{"formula": "sapphire (aluminum(III) oxide)", "case": "vanadium atom occupying an Al lattice site, charge 0, spin 1, about C3 symmetry, nucleus: O with 3 Al at 1.84 to 1.97 Å and 1 V at 1.95 Å, 1.95 Å from the atom with the most spin, mean of 3 alike", "xc": "DD-PBE0 on HSE06 geometries", "isotropic ¹⁷O hyperfine coupling a [MHz]": 3.24, "axial ¹⁷O hyperfine coupling b (A∥ = a + 2b) [MHz]": -1.23, "quadrupole coupling eQVzz/h of ¹⁷O [MHz]": 2.04, "net spin on the atom (in its Voronoi cell) [electrons]": 0.030}
{"formula": "monoclinic zirconium(IV) oxide", "sg": "#14", "case": "vacancy on the O sublattice paired with an Y atom occupying a Zr lattice site, charge 0, spin 1/2, on the O site with 3 Zr at a mean 2.09 Å, about C1 symmetry, nucleus: O with 4 Zr at 2.09 to 2.27 Å, 4.99 Å from the atom with the most spin", "xc": "PBEsol on HSE06 geometries", "isotropic ¹⁷O hyperfine coupling a [MHz]": -6.13, "axial ¹⁷O hyperfine coupling b (A∥ = a + 2b) [MHz]": -1.43, "quadrupole coupling eQVzz/h of ¹⁷O [MHz]": -0.72, "net spin on the atom (in its Voronoi cell) [electrons]": 0.011}
{"formula": "monoclinic HfO2", "sg": "P21/c", "case": "Al on Hf's site next to Nb on Hf's site, charge +1, spin 1/2, about C1 symmetry, nucleus: O with 1 Al at 2.07 Å and 2 Hf at 2.28 to 2.32 Å, with the most spin", "xc": "r2SCAN on HSE06 geometries", "remark": "a lower, rearranged state exists; in a test radical the isotropic part was over 25% off the all-electron value", "isotropic ¹⁷O hyperfine coupling a [MHz]": -95.1, "axial ¹⁷O hyperfine coupling b (A∥ = a + 2b) [MHz]": -115}
{"formula": "ordered Hf₀.₅Zr₀.₅O₂", "sg": "#7", "case": "Y atom occupying a Hf lattice site paired with a N atom occupying an O lattice site, polar orthorhombic phase, Hf and Zr in alternate (001) planes, charge +3, spin 1/2, on the O site with 2 Hf and 1 Zr at a mean 2.11 Å, about C1 symmetry, nucleus: O with 1 N at 1.33 Å, 2 Zr at 2.24 to 2.27 Å and 1 Hf at 2.70 Å, 1.33 Å from the atom with the most spin", "xc": "PBEsol on HSE06 geometries", "isotropic ¹⁷O hyperfine coupling a [MHz]": -10.4, "axial ¹⁷O hyperfine coupling b (A∥ = a + 2b) [MHz]": -35.8, "quadrupole coupling eQVzz/h of ¹⁷O [MHz]": -10.7, "net spin on the atom (in its Voronoi cell) [electrons]": 0.207}